Computed values

DFT-LDA predicts that Ca5Pt4 in C2/m (remark: doubtful: the k-mesh, or the interpolation on it, may be too coarse) has a density of electronic states g(E) within roughly 0.2 eV on either side of the Fermi level of 0.275 states/eV per atom.
r2SCAN+SOC gives V2WFe in Fm-3m a density of electronic states g(E) within roughly 0.2 eV on either side of the Fermi level of 0.397 states/eV per atom.
r2SCAN meta-GGA predicts that Sc3S in Cmcm (-1.5% uniaxial strain along [010]) has a density of electronic states g(E) within roughly 0.2 eV on either side of the Fermi level of 0.920 states/eV per atom, a ΔE vs. the undeformed cell of 1.753 meV atom⁻¹ and a σ_uniaxial (tensile > 0) of -1.480 GPa.
DFT (PBEsol) gives orthorhombic CuMnLa2Si4 in Amm2, No. 38 a density of electronic states g(E) within roughly 0.2 eV on either side of the Fermi level of 0.651 states/eV per atom, a spin polarization near the Fermi level of -39.29 % and a largest on-site spin moment of 2.055 Bohr magnetons.
DFT-LDA predicts that gamma-SnCu3 in Fm-3m, No. 225 has a density of electronic states g(E) within roughly 0.2 eV on either side of the Fermi level of 0.201 states/eV per atom and an average electron speed at the Fermi level of 12.93 10⁵ m/s.
r2SCAN meta-GGA predicts that tetragonal CoS in P42/mmc, No. 131 (remark: doubtful) has a density of electronic states g(E) within roughly 0.2 eV on either side of the Fermi level of 0.989 states/eV per atom and an average electron speed at the Fermi level of 2.531 10⁵ m/s.
HSEsol predicts that monoclinic SnTaZrSe6 in Cm, No. 8 (keeping the ZrTaSnS6 lattice) has a density of electronic states g(E) within roughly 0.2 eV on either side of the Fermi level of 0.174 states/eV per atom.
r2SCAN meta-GGA predicts that tetragonal Ni2Pt3Co2 in I4mm, No. 107 (uniaxially strained by +1.2% along [110]) (remark: doubtful: the cells may be in different spin or electronic states, so their differences needn't come from the stated change) has a density of electronic states g(E) within roughly 0.2 eV on either side of the Fermi level of 0.944 states/eV per atom, a spin polarization near the Fermi level of -64.43 %, a largest on-site spin moment of 2.196 Bohr magnetons, a ΔE vs. the undeformed cell of 2.133 meV atom⁻¹ and a σ_uniaxial (tensile > 0) of 1.386 GPa.
DFT (PBEsol) predicts that trigonal VLiCs2I6 in P-3m1, No. 164 (uniaxially strained by +1% along [0001]) has a density of electronic states g(E) within roughly 0.2 eV on either side of the Fermi level of 0.666 states/eV per atom, a spin polarization near the Fermi level of 100 %, a largest on-site spin moment of 1.871 Bohr magnetons, a ΔE vs. the undeformed cell of 0.281 meV atom⁻¹ and a σ_uniaxial (tensile > 0) of 0.223 GPa.
r2SCAN+rVV10 predicts that TiNi5 in Cmmm has a density of electronic states g(E) within roughly 0.2 eV on either side of the Fermi level of 1.018 states/eV per atom.
mBEEF gives orthorhombic PtTbC2 in Amm2, No. 38 (uniaxially strained by +2% along [100]) a density of electronic states g(E) within roughly 0.2 eV on either side of the Fermi level of 0.830 states/eV per atom, an average electron speed at the Fermi level of 1.319 10⁵ m/s, a spin polarization near the Fermi level of -77.48 % and a largest on-site spin moment of 5.610 Bohr magnetons.
r2SCAN meta-GGA predicts that tetragonal Ta2PbBaS6 in P4/mmm, No. 123 (remark: doubtful) has a density of electronic states g(E) within roughly 0.2 eV on either side of the Fermi level of 0.299 states/eV per atom.
WC gives Cr4Mg in I4/m (on the lattice of Cr4Al) a density of electronic states g(E) within roughly 0.2 eV on either side of the Fermi level of 0.824 states/eV per atom.
MS2 gives Sr2TaO4 in I4/mmm (-1.5% uniaxial strain along [100]) a density of electronic states g(E) within roughly 0.2 eV on either side of the Fermi level of 0.374 states/eV per atom.
DFT (PBEsol) predicts that trigonal Sn2CuPd2Au in P3m1, No. 156 (uniaxially strained by -0.5% along [1-100]) has a density of electronic states g(E) within roughly 0.2 eV on either side of the Fermi level of 0.320 states/eV per atom, a ΔE vs. the undeformed cell of 0.100 meV atom⁻¹ and a σ_uniaxial (tensile > 0) of -0.324 GPa.
BLYP predicts that rhombohedral Ir2Ag3Ti3 in R-3m, No. 166 has a density of electronic states g(E) within roughly 0.2 eV on either side of the Fermi level of 1.017 states/eV per atom.
BEEF-vdW gives monoclinic Ti2TaS2Se4 in Cm, No. 8 ((001)-plane biaxial strain: -0.5%) a density of electronic states g(E) within roughly 0.2 eV on either side of the Fermi level of 0.449 states/eV per atom.
DFT (PBEsol) gives rhombohedral AlIn2TiO6 in R3, No. 146 ((0001)-plane biaxial strain: +1%) a density of electronic states g(E) within roughly 0.2 eV on either side of the Fermi level of 0.365 states/eV per atom, a spin polarization near the Fermi level of 73.51 %, a largest on-site spin moment of 0.498 Bohr magnetons, a ΔE vs. the undeformed cell of 2.161 meV atom⁻¹ and an avg. in-plane stress (+ = tension) of 3.504 GPa.
HSE12s predicts that trigonal Sc6C in P-31m, No. 162 has a density of electronic states g(E) within roughly 0.2 eV on either side of the Fermi level of 1.184 states/eV per atom.
r2SCAN meta-GGA gives orthorhombic SnCdCu2Se4 in Pmm2, No. 25 (shear strain of +4.5% between the [001] and [010] directions) a density of electronic states g(E) within roughly 0.2 eV on either side of the Fermi level of 0.065 states/eV per atom, a ΔE vs. the undeformed cell of 4.495 meV atom⁻¹ and a shear component of the stress tensor of 1.299 GPa.
HSE06 hybrid DFT predicts that tetragonal AgLuP2 in P4/nmm, No. 129 (keeping the LuCuP2 lattice) has a density of electronic states g(E) within roughly 0.2 eV on either side of the Fermi level of 0.163 states/eV per atom.
optB88-vdW gives Zr3Ti3Sn2Ga in P-62m a density of electronic states g(E) within roughly 0.2 eV on either side of the Fermi level of 0.890 states/eV per atom.
DFT (PBEsol) gives alpha-MoB2 ((11-20) plane strained biaxially by +3%, remaining dimensions unchanged) a density of electronic states g(E) within roughly 0.2 eV on either side of the Fermi level of 0.523 states/eV per atom, an average electron speed at the Fermi level of 6.121 10⁵ m/s, a ΔE vs. the undeformed cell of 34.20 meV atom⁻¹ and an avg. in-plane stress (+ = tension) of 19.75 GPa.
r2SCAN+SOC gives orthorhombic Ga5SeS4 in Immm, No. 71 a density of electronic states g(E) within roughly 0.2 eV on either side of the Fermi level of 0.393 states/eV per atom.